DFT results

| Crystal | System | Method | Remark | Adsorption energy (negative if bound) [eV] |
|---|---|---|---|---|
| SiH4 on fluorinated α-Al2O3(0001) with 5.1 nm⁻² terminal F and 5.1 nm⁻² bridging F | coverage 0.73 per nm², intact | RPBE-D3//r²SCAN+rVV10 | not checked against measurements | -0.25 |
| 1,3-dimethylimidazol-2-ylidene adsorbed on amorphous SiO2 with 2.1 OSiMe3 and 2.1 OH per nm² | coverage 0.69 per nm², intact | r²SCAN+rVV10 | not checked against measurements; distant slab atoms move, so it may depend on the cell's size; one small patch, and a learned potential made the glass; the surface is metastable, as it has a lower form; at best metastable, as a reacted form is lower in r2SCAN+rVV10; a bond of the surface opens | -0.79 |
| ZrCp(NMe2)3 adsorbed on Si(100)-(2×1), with one NH2 and one H on each dimer, and every NH2 on the same side of the row | coverage 0.85 per nm², intact | ωB97M-V//r²SCAN+rVV10 | not checked against measurements | -0.87 |
| aniline adsorbed on aminated monoclinic HfO2(001), with 3.8 bridging NH2 and 3.8 bridging OH per nm² | coverage 0.95 per nm², intact | rev-vdW-DF2//r²SCAN+rVV10 | not checked against measurements; the surface is metastable, as it has a lower form | -0.82 |